Calculated properties

Compound  Case  Theory  Remark  Result
H$_3$O⁺-promoted hydrolysis of the Si–N bond of the Si3N4 model cluster Si(OH)$_3$-NHSiH$_3$ in water  6 added explicit waters, c(etchant) = 1 mol/L, along the associative path  PBE0-D3(BJ)/SMD//B3LYP-D4  this method missed its lab check; ωB97M-V's Si-N barriers are far below those from measured etch rates  Gibbs free energy of activation ΔG‡ at 25 °C for the greatest climb from the reactants or any previously reached minimum 40.8 kJ mol⁻¹; log10 of the pseudo-first-order Eyring rate constant per bond in s⁻¹ at 25 °C and 1 mol/L etchant 5.6
aqueous oxidation of the Ge-Ge bond of Ge(OGeH3)3-GeH3 (a cluster model of germanium under its native oxide) by peracetic acid  stepwise oxidative pathway, 1 M etchant, 3 added explicit waters  ωB97M-V/SMD//B3LYP-D4  this method missed its lab check; B3LYP-D4 and ωB97M-V disagree, so the saddle may be misplaced; ωB97M-V's barriers for Ge and SiGe are far above those from measured etch rates  Gibbs free energy of activation ΔG‡ at 25 °C for the greatest climb from the reactants or any previously reached minimum 105.7 kJ mol⁻¹; log10 of the pseudo-first-order Eyring rate constant per bond in s⁻¹ at 25 °C and 1 mol/L etchant -5.7; log_10 of the per-bond second-order Eyring rate constant (M⁻¹ s⁻¹) at 25 °C in the dilute limit -5.7
OH⁻-mediated In–As bond scission in the InAs model cluster In(OH)$_2$(H$_2$O)-AsH$_2$ in water  hydrolytic pathway, 1 M etchant, 6 added explicit waters  ωB97M-V/SMD//B3LYP-D4  this method missed its lab check; the metal has fewer neighbors than in many solids, so may react far more easily than its film; the metal may hold too few waters; ωB97M-V's barriers on metals are below measured ones  Gibbs free energy of activation ΔG‡ at 25 °C for the greatest climb from the reactants or any previously reached minimum 103.2 kJ mol⁻¹; log10 of the pseudo-first-order Eyring rate constant per bond in s⁻¹ at 25 °C and 1 mol/L etchant -5.3
the aqueous cleavage of the Si-H bond of SiH(NH2)2-H (a cluster model of hydrogen-rich nitride or polysilazane) by water  3 further explicit waters, in pure water, associative path  ωB97M-V/SMD//B3LYP-D4  this method missed its lab check; another path, with a much lower barrier, may be taken instead  Gibbs free energy of activation ΔG‡ at 25 °C for the greatest climb from the reactants or any previously reached minimum 71.2 kJ mol⁻¹; base-10 logarithm of the per-bond Eyring rate (s⁻¹) in neat water at 25 °C 0.3
aqueous oxidation of the Si-Si bond of SiH(NH2)2-SiH3 (a cluster model of silicon-rich nitride) by peracetic acid  stepwise oxidative pathway, 1 M etchant, 3 added explicit waters  LC-ωPBE-D3(BJ)/SMD//B3LYP-D4  this method missed its lab check  Gibbs free energy of activation ΔG‡ at 25 °C for the greatest climb from the reactants or any previously reached minimum 46.1 kJ mol⁻¹; log10 of the pseudo-first-order Eyring rate constant per bond in s⁻¹ at 25 °C and 1 mol/L etchant 4.7
HF$_2$⁻ etching of the Si–Sb bond of Si(OH)$_3$–SbH$_2$ in water, a cluster representation of antimony-doped silicon  3 added explicit waters, c(etchant) = 1 mol/L, along the associative path  PBE0-D3(BJ)/SMD//B3LYP-D4  this method missed its lab check  Gibbs free energy of activation ΔG‡ at 25 °C for the greatest climb from the reactants or any previously reached minimum 57.3 kJ mol⁻¹; log10 of the pseudo-first-order Eyring rate constant per bond in s⁻¹ at 25 °C and 1 mol/L etchant 2.7
aqueous scission of the indium–oxygen bond in In(OH)F(H$_2$O)-OIn(OH)$_2$(H$_2$O) (a molecular model for In$_2$O$_3$) by HF in the presence of H$_3$O⁺  pathway with the new ligand coordinating to the metal first, 3 additional explicit waters, preformed etchant complex at 1 mol/L  LC-ωPBE-D3(BJ)/SMD//B3LYP-D4  this method missed its lab check; a structure keeps a stray imaginary mode; the metal has fewer neighbors than in many solids, so may react far more easily than its film; the metal may hold too few waters; ωB97M-V's barriers on metals are below measured ones; forms with a further bridge, which can be much lower, were left out  Gibbs free energy of activation ΔG‡ at 25 °C for the greatest climb from the reactants or any previously reached minimum 52.5 kJ mol⁻¹; log10 k (Eyring, per bond, k in s⁻¹, 25 °C, 1 M preassociated etchant) 3.6
aqueous cleavage of the Si-Si bond of SiF-Si at a corner of a ten-atom cage cut from silicon and capped with H, as on a (111) face (a cluster model of silicon) by acid hydrolysis with H3O⁺  3 added explicit waters, c(etchant) = 1 mol/L, along the associative path  r²SCAN-D4/SMD//B3LYP-D4  this method missed its lab check; rough, as its top isn't a saddle; a lower path may exist; probably too high, as the hydronium must stay beside the bond  Gibbs free energy of activation ΔG‡ at 25 °C for the greatest climb from the reactants or any previously reached minimum 162.3 kJ mol⁻¹; log10 of the pseudo-first-order Eyring rate constant per bond in s⁻¹ at 25 °C and 1 mol/L etchant -15.6
aqueous-phase peracetic acid oxidation of the Ge-Sn bond in a Ge(OH)$_3$-SnH$_3$ cluster representing GeSn  stepwise oxidative pathway, 1 M etchant, 3 added explicit waters  r²SCAN-D4/SMD//B3LYP-D4  this method missed its lab check  Gibbs free energy of activation ΔG‡ at 25 °C for the greatest climb from the reactants or any previously reached minimum 69.1 kJ mol⁻¹; log10 of the pseudo-first-order Eyring rate constant per bond in s⁻¹ at 25 °C and 1 mol/L etchant 0.7
the aqueous cleavage of the Ti-O bond of Ti(OH)3-OSi(OH)3 (a cluster model of a silicate of Ti) by OH⁻  3 further explicit waters, etchant at 1 mol/L, hydrolysis  ωB97M-V/C-PCM//B3LYP-D4  this method missed its lab check; the vibrations don't confirm a saddle; the metal has fewer neighbors than in many solids, so may react far more easily than its film; the metal may hold too few waters; ωB97M-V's barriers on metals are below measured ones; forms with a further bridge, which can be much lower, were left out  Gibbs free energy of activation ΔG‡ at 25 °C for the greatest climb from the reactants or any previously reached minimum 32.1 kJ mol⁻¹; log10 of the pseudo-first-order Eyring rate constant per bond in s⁻¹ at 25 °C and 1 mol/L etchant 7.2
Si-O bond cleavage of the [SiF$_3$-OAl(OH)$_3$]⁻ cluster (model of Al silicate) by H$_3$PO$_4$ (aq)  3 added explicit waters, c(etchant) = 1 mol/L, along the associative path  ωB97M-V/SMD//B3LYP-D4  this method missed its lab check; the metal has fewer neighbors than in many solids, so may react far more easily than its film; the metal may hold too few waters; forms with a further bridge, which can be much lower, were left out  Gibbs free energy of activation ΔG‡ at 25 °C for the greatest climb from the reactants or any previously reached minimum 38.1 kJ mol⁻¹; log10 of the pseudo-first-order Eyring rate constant per bond in s⁻¹ at 25 °C and 1 mol/L etchant 6.1
Ge-O bond breaking by H2O in the water-solvated Ge(OH)$_3$-OGe(OH)$_3$ cluster model of GeO$_2$  no further explicit waters, etchant at 1 mol/L, direct path with no adduct  ωB97M-V/SMD//B3LYP-D4  this method missed its lab check  Gibbs free energy of activation ΔG‡ at 25 °C for the greatest climb from the reactants or any previously reached minimum 104.6 kJ mol⁻¹; base-10 logarithm of the per-bond Eyring rate (s⁻¹) in neat water at 25 °C -5.5
Mo–O scission by 2 HF(aq) in the MoO$_2$(OH)-OMoO$_2$OH cluster representing MoO$_3$  pathway with the new ligand coordinating to the metal first, 3 additional explicit waters, preformed etchant complex at 1 mol/L  r²SCAN-D4/SMD//B3LYP-D4  this method missed its lab check; a lower path may exist; the metal has fewer neighbors than in many solids, so may react far more easily than its film; the metal may hold too few waters; ωB97M-V's barriers on metals are below measured ones; forms with a further bridge, which can be much lower, were left out  Gibbs free energy of activation ΔG‡ at 25 °C for the greatest climb from the reactants or any previously reached minimum 29.0 kJ mol⁻¹; log10 k (Eyring, per bond, k in s⁻¹, 25 °C, 1 M preassociated etchant) 7.7
aqueous oxidation of an edge SiH$_2$-Si linkage in an H-terminated 10-atom Si cluster that represents the (100) surface, by H$_2$O$_2$ in the presence of the F⁻ ion  stepwise oxidation mechanism, with 3 additional explicit waters, etchant as a preformed complex at 1 M  LC-ωPBE-D3(BJ)/SMD//B3LYP-D4  this method missed its lab check  Gibbs free energy of activation ΔG‡ at 25 °C for the greatest climb from the reactants or any previously reached minimum 124.2 kJ mol⁻¹; log10 k (Eyring, per bond, k in s⁻¹, 25 °C, 1 M preassociated etchant) -9.0
aqueous Ge(SiH$_3$)(OH)F-SiH$_3$ + HF reaction (Ge–Si cleavage, SiGe cluster model)  3 added explicit waters, c(etchant) = 1 mol/L, associative path instead of the lowest path located  ωB97M-V/C-PCM//B3LYP-D4  this method missed its lab check; ωB97M-V's barriers for Ge and SiGe are far above those from measured etch rates  Gibbs free energy of activation ΔG‡ at 25 °C for the greatest climb from the reactants or any previously reached minimum 171.0 kJ mol⁻¹
the aqueous cleavage of the Si-B bond of SiH2(OH)-BH3⁻ (a cluster model of boron-doped silicon) by HF with H3O⁺  3 further explicit waters, etchant at 1 mol/L, its parts already together, direct path with no adduct  DLPNO-CCSD(T)/CBS//B3LYP-D4 plus ωB97M-V/SMD solvation  this method missed its lab check  Gibbs free energy of activation ΔG‡ at 25 °C for the greatest climb from the reactants or any previously reached minimum 65.1 kJ mol⁻¹; log10 k (Eyring, per bond, k in s⁻¹, 25 °C, 1 M preassociated etchant) 1.4